First-principles data

* BiHg$_3$Se$_4$Br in P6$_3$mc, No. 186: DD-r²SCANH with spin-orbit coupling excess of the least direct gap over the band gap by DD-r2SCANH 0.17 eV
* Ag3GaSnO5 in P-1: r²SCAN+rVV10 net moment 0.0 μB/atom
* La$_4$GdO$_7$ in Cm, No. 8: r2SCAN (remark: the magnetic order is undecided) largest atomic moment 6.88 μB, magnetisation 0.00 T, lead of parallel spins over the best other order -13 meV per magnetic atom
* La$_2$ZnNiS$_6$ in P2$_1$/c, No. 14: r²SCAN+rVV10 density 4.87 g/cm³, cohesive energy 4.87 eV/atom
* Mo$_4$NH$_2$ in Pbam, No. 55: r2SCAN energy of formation -0.2 eV/atom
* NaCu$_2$O$_2$ in C2/m, No. 12, transition: Néel: HSE06 fit to orders, Monte Carlo Néel temperature by the fit to orders in HSE06 13 K; vs expt.: NaCu2O2 (Pnma): Néel temperature = 13.4 K (single crystal, specific heat)
* ScFe$_4$Si$_2$ in Pnnm, No. 58, (211) surface: r2SCAN surface energy 2.1 J/m2
* Ti$_2$N$_2$S in P$\bar{3}$m1, No. 164: r2SCAN shear modulus 87 GPa, Young's modulus 225 GPa
* Nb$_3$Mn$_2$FeC in Fd$\bar{3}$m, No. 227: r2SCAN volume 14 Å³/atom
* dichromium boride in I4/mcm, No. 140, (312) surface, treated as non-magnetic: r2SCAN surface energy 3.8 J/m2
* B$_5$C$_2$ in Aea2, No. 41: r2SCAN bulk modulus 265 GPa
* BiOsO$_4$ in Cmcm, No. 63: HSE06 calculated least direct gap 1.97 eV, density 9.78 g/cm³, energy above competing phases 14 meV/atom
* Cs$_9$MgAs$_8$Cl$_7$ in P$\bar{4}$2m, No. 111: r²SCAN+rVV10 energy of formation -1.4 eV/atom
* LaYIrO$_5$ in C2/m, No. 12: r2SCAN volume 14 Å³/atom
* SiB$_2$O$_5$ in Cmc2$_1$, No. 36: r2SCAN energy of formation -2.5 eV/atom
* Na$_2$CrN$_2$ in Ibam, No. 72, (010) surface: PBEsol surface energy 0.4 J/m2
* RuReO$_4$ in P$\bar{4}$2$_1$m, No. 113: r2SCAN largest atomic moment 0.55 μB, magnetisation 0.00 T, size of the spin polarisation at Fermi level 0.00 %, lead of parallel spins over the best other order -10 meV per magnetic atom
* BaCu$_3$SbO$_5$ in C2/m, No. 12: r2SCAN energy of formation -1.4 eV/atom
* Ta$_2$Se$_3$ in P2$_1$/m, No. 11: r²SCAN+rVV10 volume 20 Å³/atom
* Co$_4$Fe$_8$V$_3$O$_{18}$(PO$_4$)$_3$ in C2, No. 5: r²SCAN+U lead of parallel spins over the best other order -70 meV per magnetic atom
* Gd2Ni2O5 in P-1: r²SCAN+U energy of formation -2.6 eV/atom
* ZrTiCr$_2$Ge$_2$ in Pmc2$_1$, No. 26: r2SCAN energy of formation -0.5 eV/atom
* MgScVS$_4$ in Cm, No. 8: r²SCAN+rVV10 calculated least direct gap 0.51 eV
* BaCu$_3$O$_4$ in P2/m, No. 10: r²SCANh largest atomic moment 0.66 μB, magnetisation 0.00 T, lead of parallel spins over the best other order -13 meV per magnetic atom
* BeV$_2$O$_6$ in P4$_3$2$_1$2, No. 96, (100) surface: r2SCAN surface energy 0.5 J/m2
* Fe11Co2Pd3 in Pm-3m: r2SCAN density 8.70 g/cm³, energy above competing phases 76 meV/atom, cohesive energy 4.61 eV/atom, states at Fermi level 0.63 per eV per atom
* Y$_2$RuO$_7$ in Cmcm, No. 63: r²SCAN+rVV10 net moment 0.0 μB/atom
* sodium orthoniobate in I$\bar{4}$3m, No. 217, element: Li: the filling of voids (a learned potential's choice of filling) Li atoms taken up per formula unit 3
* NaCoTaO4 in P21/c: r²SCAN+U density 6.88 g/cm³, energy above competing phases 59 meV/atom
* KNaVMoO$_6$ in P4/nmm, No. 129, (111) surface: r2SCAN work function 4.5 eV
* Ba$_2$CuCoN$_2$ in P2$_1$/c, No. 14: r2SCAN (remark: the magnetic order is undecided) largest atomic moment 1.50 μB, magnetisation 0.00 T
* Ni$_2$Sc$_5$SbO$_{12}$ in I2$_1$2$_1$2$_1$, No. 24: r²SCAN+U+rVV10 energy of formation -3.0 eV/atom